Computed values

Within TASK, BaAu2SnTe4 [I222] is found to have a calculated E_g^dir of 0.764 eV.